Simulation summary

Within PET-MAD-S 1.6 (machine-learned potential), the (11-20) surface of InAlSb2 (space group R3m) (6.8 Å film) is found to have a γ_surf of 0.55 J/m2.

A (11-20) slab of cadmium indium aluminum oxide (CdInAlO4) (space group R3m) (5.0 Å film) was studied in PW91 (remark: doubtful: it includes the strain energy of another functional's geometry), where its γ_surf equals 1.04 J/m2.

Within PBEsol, rock-salt zirconium mononitride(110) (space group Fm-3m) (9.7 Å film) is found to have a γ_surf of 2.85 J/m2.

The (100) surface of AlGaN2 (space group Pca21) (8.2 Å film) was studied in PBEsol (remark: doubtful: it includes the strain energy of another functional's geometry), where its γ_surf equals 1.99 J/m2.

Within PBE, the (10-10) surface of ScInN2 (space group R-3m) (5.6 Å film) (remark: doubtful: it includes the strain energy of another functional's geometry) is found to have a γ_surf of 2.48 J/m2.

A (001) slab of strontium copper oxide (Sr2CuO4) (space group I4/mmm) (12.1 Å film) was studied in r2SCAN (remark: doubtful: it includes the strain energy of another functional's geometry), where its γ_surf equals 0.57 J/m2.

Within PET-OMat-S (machine-learned potential), the (010) surface of NiSi (space group Pmmn) (9.8 Å film) is found to have a γ_surf of 1.65 J/m2.

Within MACE-MPA-0 (machine-learned potential), ε-Ag3Sn(100) (space group Pmmn) (4.8 Å film) is found to have a γ_surf of 0.55 J/m2.